Simulation summary

## amorphous HfO2 surface with an OH density of 6.7 nm⁻², reaction Hf(NMe2)4 → HfC8H24N4(H)* (in which the surface's O-H bond parts, with what it took from the surface in brackets; Hf(NMe2)4 = tetrakis(dimethylamido)hafnium) at a full inhibitor layer of butyltrihydroxysilane (bound by Si(nBu)(OH)3 + OH* → SiC4H11O3* + H2O; 4.2 per nm²), A = 1.19 nm² per cell
optB88-vdW//r2SCAN+rVV10 results
remark: not checked against measurements; from a constrained structure, not a true saddle; one patch of a glass that a learned potential made; the reference layer relaxed to a lower form; the top may be a constrained point on the way into the layer
transition-state energy (relative to the separated reactants): 0.08 eV

## pristine W(110), reaction [C6H5N]H* + Mo(NtBu)2(NMe2)2 → [C6H5N]Mo(NtBu)2(NMe2)* + HNMe2 (Mo(NtBu)2(NMe2)2 = bis(tert-butylimido)bis(dimethylamido)molybdenum) at a full inhibitor layer of aniline (bound by aniline → C6H6N* + ½ H2; 2.7 per nm²), less one molecule per cell,, A = 1.48 nm² per cell
rev-vdW-DF2//r2SCAN+rVV10 results
remark: not checked against measurements
transition-state energy (relative to the separated reactants): -0.21 eV
activation barrier (from the adsorbed state): 0.82 eV
reaction energy (from the separated reactants to the adsorbed products): -0.69 eV
reaction energy (from the separated reactants to the separated products): -1.36 eV

## pristine TiN(100), reaction Ru(tmm)(CO)3 → Ru(tmm)(CO)2* + CO* (Ru(tmm)(CO)3 = tricarbonyl(trimethylenemethane)ruthenium) at a full inhibitor layer of butanoic acid (bound by nPrCOOH → C4H7O2* + ½ H2; 5.6 per nm²), A = 1.78 nm² per cell
optB88-vdW//r2SCAN+rVV10 results
remark: not checked against measurements; from a constrained structure, not a true saddle
transition-state energy (relative to the separated reactants): 4.25 eV
shift of the transition-state energy by the inhibitor (inhibited less uninhibited surface, each at its best site): 4.83 eV

## bare Ru(0001), reaction Ru(tmm)(CO)3 → Ru(tmm)(CO)2* + CO* (Ru(tmm)(CO)3 = tricarbonyl(trimethylenemethane)ruthenium) at a full inhibitor layer of (3-aminopropyl)triethoxysilane (bound by APTES → SiC9H22NO3* + ½ H2; 1.3 per nm²), 1.57 nm² cell
r2SCAN+rVV10 results
remark: not checked against measurements; the inhibitors move aside, over an unknown barrier; the top may be a constrained point on the way into the layer
transition-state energy (relative to the separated reactants): -0.32 eV
shift of the transition-state energy by the inhibitor (inhibited less uninhibited surface, each at its best site): 3.62 eV

## amorphous SiO2 surface with an OH density of 4.1 nm⁻², reaction RuCpEt(CO)2 → Ru(C5H5)Et(CO)* + CO (RuCpEt(CO)2 = dicarbonyl(cyclopentadienyl)(ethyl)ruthenium) at a full inhibitor layer of bis(dimethylamino)dimethylsilane (bound by SiMe2(NMe2)2 + H* → SiC4H12N* + C2H7N; 2.1 per nm²), less one molecule per cell,, A = 1.45 nm² per cell
optB88-vdW//r2SCAN+rVV10 results
remark: not checked against measurements; from a constrained structure, not a true saddle; one patch of a glass that a learned potential made; the reference layer relaxed to a lower form; the slab has a lower form
transition-state energy (relative to the separated reactants): 1.57 eV
activation barrier (from the adsorbed state): 2.59 eV
shift of the transition-state energy by the inhibitor (inhibited less uninhibited surface, each at its best site): 0.55 eV

## bare Cu(111), reaction C6H5S* + H2O → PhSH + OH* at a full inhibitor layer of benzenethiol (bound by PhSH → C6H5S* + ½ H2; 5.4 per nm²), 1.48 nm² cell
r2SCAN+rVV10 results
remark: this method missed its lab check on layers' densities and losses
transition-state energy (relative to the separated reactants): 0.69 eV
reaction energy (from the separated reactants to the adsorbed products): 0.58 eV
reaction energy (from the separated reactants to the separated products): 0.98 eV
desorption energy of the gaseous product: 0.40 eV